Relaxed structures from a DFT study of Cd on Ga's site next to Si on Ga's site in GaN (P63mc)

They can include metastable forms, forms that only their symmetry keeps from distorting, and reference structures, such as a clean host or a free molecule. Many lattices were held, and may come from another functional. Learned potentials proposed many of the starting structures, and made any amorphous part.

A supercell with the defect (1 Cd, 76 Ga, 78 N and 1 Si atoms), relaxed in r2SCAN:
156
Lattice="11.1438 -2.7574 5.1846 -1.592 -8.2721 10.3692 6.3679 -5.5148 -10.3692" pbc="T T T"
N 7.954 -6.428 -8.419
Ga 6.371 -7.362 -7.77
N 4.786 -4.587 -5.857
N 6.377 -7.355 -5.822
N 12.761 -7.356 -5.824
N 9.562 -7.345 -5.835
Ga 6.369 -9.191 -5.164
Ga 4.782 -6.428 -5.199
Ga 7.968 -6.424 -5.201
Ga 11.154 -6.434 -5.186
N 9.565 -9.182 -3.254
N 4.763 -6.418 -3.258
N 7.974 -6.422 -3.26
N 6.358 -9.194 -3.2
N 12.741 -9.191 -3.232
N 15.924 -9.197 -3.229
N 11.15 -6.432 -3.233
N 3.182 -3.669 -3.238
N 6.367 -3.682 -3.225
Ga 4.758 -10.141 -2.6
Ga 7.987 -10.118 -2.606
Ga 11.144 -10.104 -2.586
Ga 14.325 -10.114 -2.588
Ga 9.549 -7.352 -2.597
Ga 12.735 -7.355 -2.592
Ga 15.914 -7.357 -2.62
Ga 6.368 -7.318 -2.611
Ga 4.769 -4.591 -2.587
Ga 7.962 -4.597 -2.582
N 4.59 -10.372 -0.662
N 8.141 -10.21 -0.716
N 6.364 -7.138 -0.718
N 6.216 -12.788 -0.592
N 11.187 -10.109 -0.637
N 14.341 -10.111 -0.641
N 3.203 -7.384 -0.639
N 9.554 -7.351 -0.642
N 12.743 -7.351 -0.64
N 7.981 -4.56 -0.633
N 11.147 -4.592 -0.632
N 4.747 -4.55 -0.637
N 3.156 -1.803 -0.637
Si 4.735 -11.968 -0.017
Ga 7.963 -11.942 0.002
Ga 11.132 -11.949 -0.009
Ga 14.325 -11.949 -0.002
Cd 6.358 -9.187 -0.001
Ga 9.58 -9.2 -0.006
Ga 12.756 -9.19 0.005
Ga 4.774 -6.399 -0.005
Ga 7.963 -6.407 -0.005
Ga 11.144 -6.436 -0.002
Ga 14.333 -6.43 -0.007
Ga 3.164 -3.653 0.004
Ga 6.368 -3.678 -0.004
Ga 1.562 -0.907 0.005
N 4.764 -11.952 1.777
N 7.956 -11.947 1.95
N 11.137 -11.95 1.947
N 9.557 -14.71 1.955
N 14.325 -11.952 1.954
N 3.178 -9.198 1.951
N 9.556 -9.194 1.955
N 12.742 -9.193 1.958
N 1.598 -6.436 1.951
N 4.776 -6.429 1.953
N 7.96 -6.43 1.956
N 11.144 -6.436 1.953
N 3.177 -3.67 1.956
N 6.368 -3.677 1.953
N 9.554 -3.668 1.969
N 6.366 -9.192 2.177
Ga 6.366 -12.859 2.561
Ga 9.549 -12.869 2.588
Ga 12.727 -12.864 2.59
Ga 4.767 -10.107 2.599
Ga 7.969 -10.108 2.625
Ga 11.146 -10.11 2.591
Ga 14.337 -10.112 2.589
Ga 3.191 -7.354 2.59
Ga 9.547 -7.356 2.59
Ga 12.738 -7.355 2.59
Ga 6.367 -7.341 2.625
Ga 1.591 -4.599 2.597
Ga 4.773 -4.593 2.589
Ga 7.959 -4.597 2.591
Ga 11.142 -4.602 2.591
Ga 3.186 -1.834 2.588
Ga 6.371 -1.843 2.59
N 6.352 -12.855 4.511
N 9.541 -12.872 4.541
N 12.699 -12.871 4.542
N 1.587 -10.106 4.548
N 11.149 -10.11 4.547
N 3.188 -7.355 4.546
N 9.55 -7.353 4.548
N 12.738 -7.361 4.544
N 4.779 -4.591 4.542
N 7.97 -4.583 4.548
N 11.144 -4.607 4.545
N 14.436 -15.604 4.601
N 4.756 -10.133 4.553
N 7.979 -10.119 4.579
N 6.367 -7.328 4.582
N 1.592 -4.596 4.552
Ga 12.743 -14.695 5.187
Ga 4.773 -11.954 5.199
Ga 7.953 -11.954 5.186
Ga 14.301 -11.984 5.185
Ga 11.123 -11.947 5.185
Ga 3.181 -9.192 5.19
Ga 6.365 -9.191 5.159
Ga 9.559 -9.19 5.196
Ga 12.75 -9.205 5.182
Ga 1.591 -6.441 5.181
Ga 4.771 -6.427 5.198
Ga 7.964 -6.429 5.196
Ga 11.146 -6.449 5.185
Ga 3.189 -3.67 5.175
Ga 6.37 -3.68 5.188
Ga 9.563 -3.698 5.196
N 12.737 -14.704 7.133
N 7.958 -11.952 7.137
N 11.139 -11.95 7.137
N 3.183 -9.194 7.141
N 6.363 -9.192 7.126
N 9.556 -9.187 7.147
N 1.578 -6.453 7.133
N 7.961 -6.433 7.147
N 11.146 -6.436 7.137
N 4.765 -6.431 7.151
Ga 9.547 -12.867 7.781
Ga 12.727 -12.864 7.781
Ga 1.59 -10.105 7.777
Ga 4.778 -10.111 7.776
Ga 7.955 -10.109 7.765
Ga 11.147 -10.111 7.772
Ga 3.175 -7.356 7.784
Ga 6.363 -7.357 7.774
Ga -0.022 -7.339 7.768
Ga 9.553 -7.35 7.782
N 4.779 -10.11 9.733
N 7.962 -10.1 9.721
N 11.147 -10.113 9.722
N 3.169 -7.384 9.735
N 6.364 -7.355 9.732
N 9.556 -7.346 9.733
Ga 9.554 -9.189 10.343
Ga 7.969 -11.93 10.374
Ga 11.142 -11.945 10.376
Ga 3.186 -9.202 10.373
Ga 6.371 -9.192 10.371
N 11.138 -11.939 12.339
N 6.379 -9.196 12.338
N 9.547 -9.204 12.287
Ga 7.976 -10.106 12.96
